AlInO2 (R-3m) was studied in DFT-r2SCAN, where its net magnetic moment equals 0.00 μB per atom.

Within learned potential, on a structure that it relaxed and DFT didn't, the Nb3CaO6 (101) surface (Immm) (slab: large) is found to have an adsorption energy of H by a learned potential, on a structure that it relaxed and DFT didn't of -0.20 eV.

Within DFT-r2SCAN, AuPO4 (C2/c) is found to have a bulk modulus of 33 GPa.

Within DFT-r2SCAN, the Ta11ZrSi24 (21-1) surface (C2) is found to have a surface energy of 2.08 J/m².

Within r2SCAN+rVV10, Al7InN8 (Cm) is found to have a volume of 10.9 Å³ per atom.

the Bi3Pt2Te (0001) surface (P-3m1) was studied in r2SCAN+D4, where its work function equals 4.05 eV.

the IrRu7O16 (010) surface (Immm) was studied in DFT-r2SCAN, where its surface energy equals 1.32 J/m².

Cu2BeGeSe4 (I-4) was studied in DFT-r2SCAN, where its density equals 5.38 g/cm³, its energy above competing phases equals 8 meV/atom and its cohesive energy equals 3.66 eV/atom.